Calculated properties

When Sc3Ti2Ga4 (space group P6_3/mcm) is calculated with PBE, the total magnetic moment per atom is 0.29 μB per atom.

We ran PBE0 on charge-disproportionated calcium ferrate(IV) and found that its total magnetic moment per atom is 0.00 μB per atom.

We ran HSEsol on defect chalcopyrite HgAl2Se4 (space group I-4) and found that its total magnetic moment per atom is 0.00 μB per atom.

When C11b Hf2Cu is calculated with r2SCAN, the total magnetic moment per atom is 0.00 μB per atom.